Compound & Space group & Method & Remark & me* [m_e] \\
\hline
SnMg4Se5 & Immm & optB88-vdW & - & 0.30 \\
Al2SiTe & I-42d & PBEsol+D3(BJ) & doubtful & 0.33 \\
ScYK2Te4 & P2/m & TASK & doubtful & 0.78 \\
HgZnCd3Se3Te2 & Cm & DFT-r2SCAN & - & 0.07 \\
ordered ZrS1.5Se0.5 & C2/m & HSE06+D3(BJ) & doubtful & 0.39 \\
Si2ClF5 & I4mm & DFT (LDA) & doubtful: it relaxed to a cell whose proportions differ from the given one's by over 8% & 0.83 \\
Hf3Ca2O8 & C2/m & DFT-r2SCAN & - & 0.97 \\
distrontium germanide & Fm-3m & HLE16 & - & 0.94 \\
BaSr2SiO5 & Fmmm & DFT-r2SCAN & doubtful: two programs disagree under PBEsol & 1.22 \\
BiSbSSe2 & Cm & rVV10 & doubtful: the gap is so narrow that the bands may be inverted & 0.18 \\
AsSeCl & P3m1 & PBEsol+D3+SOC & - & 0.28 \\
ordered Mg0.25Zn0.75Se & Pmm2 & TM & - & 0.14 \\